{"compound": "gas-phase reaction Co(CO)3(NO) → Co(CO)2(NO) + CO", "method": "a collision-limit estimate on r2SCAN-D4//PBE0-D3(BJ)", "remark": "not checked against measurements; the functionals disagree widely; the program warned about an electronic state", "log10 of the upper limit to the high-pressure-limit rate constant (s⁻¹) at 200 °C": -2.2, "log10 of the upper limit to the high-pressure-limit rate constant (s⁻¹) at 300 °C": 1.4, "log10 of the upper limit to the high-pressure-limit rate constant (s⁻¹) at 400 °C": 4.0}
{"compound": "gas-phase reaction [GaH2(OMe)]2 → 2 GaH2(OMe)", "method": "a collision-limit estimate on PBE0-D3(BJ)", "remark": "not checked against measurements", "log10 of the upper limit to the high-pressure-limit rate constant (s⁻¹) at 200 °C": -0.7, "log10 of the upper limit to the high-pressure-limit rate constant (s⁻¹) at 300 °C": 2.8, "log10 of the upper limit to the high-pressure-limit rate constant (s⁻¹) at 400 °C": 5.2}